{"compound": "monoclinic Y2FeCrO6", "space_group": "P21/c", "method": "r2SCAN+U", "mass density [g/cc]": 5.70, "decomposition energy (negative if stable) [meV/atom]": 6}
{"compound": "monoclinic Cs2CoO3", "space_group": "C2/m", "method": "HSE06 hybrid DFT", "magnetic moment [μB/atom]": 0.00}
{"compound": "rhombohedral Na3Cr2H9", "space_group": "R3", "method": "r2SCAN meta-GGA", "cell volume per atom [Å^3/atom]": 11.2}
{"compound": "monoclinic K2NiIrO6", "space_group": "C2/m", "method": "r2SCAN+U", "enthalpy of formation [eV atom⁻¹]": -1.16}